When a neutral H interstitial in bixbyite In2O3 (Ia-3) (40-atom cell, O-rich) is calculated with PBE+D3 (remark: doubtful: it includes the strain energy of another functional's geometry), the E_f is 0.07 eV.